Calculated properties

Crystal; Symmetry; Case; Theory; Remark; Result
BiAsO3; P21/c; -; r2SCAN; -; constant-volume specific heat capacity at 298 K 0.303 J g⁻¹ K⁻¹
tetragonal Al₂CuAgTe₄; No. 121; absolute temperature 300 K; r2SCAN+rVV10; -; "50% thermal conductivity accumulation frequency at 100 nm grain size 54 1/cm; 90% thermal conductivity accumulation frequency at 100 nm grain size 119 1/cm"
Ag2PbO2; C2/c; electrons; HSE06 with spin–orbit coupling; -; "largest ratio of power factor to scattering time at 600 K with a thermopower of at least 100 μV/K in magnitude 8.5 ×10¹⁰ W/(m K² s); largest ratio of power factor to scattering time at 900 K with a thermopower of at least 100 μV/K in magnitude 19 ×10¹⁰ W/(m K² s)"
beta-MgC₂O₄·2H₂O; No. 70; -; r2SCAN and r2SCAN+rVV10; has imaginary modes; "high-frequency relative permittivity 2.27; optical index n 1.51; birefringence magnitude 0.192; optical reflectivity at photon energies below Eg 0.041; electronic polarizability αe 8.94 Å³ per formula unit; wavenumber of the highest-lying longitudinal polar phonon 3606 1/cm"